Computed values

formula	symmetry	system	theory	remark	result
As2In6N3P	P3m1	Zn-on-In substitution (site 1 of 6), substitution level 1/18	HSE03	-	density of electronic states g(E) within roughly 0.4 eV on either side of the Fermi level 0.124 states/eV per atom
Al3HfNi4	P4/mmm	Cd-on-Al substitution (site 3 of 3), substitution level 1/12	r²SCAN	-	density of electronic states g(E) within roughly 0.4 eV on either side of the Fermi level 0.517 states/eV per atom
Te5V	-	Br-on-Te substitution (6-fold site) in a sheet, substitution level 1/30	HSE	-	density of electronic states g(E) within roughly 0.4 eV on either side of the Fermi level 0.198 states/eV per atom; near-EF spin polarization 47.02 %; net μ_spin per cell 7.226 μB; largest local magnetic moment (spin contribution) 2.110 μB
CaCuPdZn	R3m	Sr-on-Ca substitution, substitution level 1/8	SOGGA	-	density of electronic states g(E) within roughly 0.4 eV on either side of the Fermi level 0.422 states/eV per atom
S3SeSnZr	Cm	-	r²SCAN+D3(BJ)	-	density of electronic states g(E) within roughly 0.4 eV on either side of the Fermi level 0.119 states/eV per atom
Ba2Co2LaO8Ta	P4/mmm	neutral Co vacancy defect, 28 atoms per supercell	r²SCAN	doubtful: the run may have ended in a false, metastable or unconverged electronic or spin state	density of electronic states g(E) within roughly 0.4 eV on either side of the Fermi level 0.173 states/eV per atom; near-EF spin polarization -73.84 %; net μ_spin per cell 7.852 μB; largest local magnetic moment (spin contribution) 2.405 μB
CoS2	Pa-3	neutral Co-on-S antisite, 24-atom cell	r²SCAN	-	density of electronic states g(E) within roughly 0.4 eV on either side of the Fermi level 0.332 states/eV per atom; net μ_spin per cell 11 μB; largest local magnetic moment (spin contribution) 2.335 μB
Al2Ti	Pmmn	neutral Al on the Ti site, 24 atoms per supercell	GGA-PBEsol	-	density of electronic states g(E) within roughly 0.4 eV on either side of the Fermi level 0.661 states/eV per atom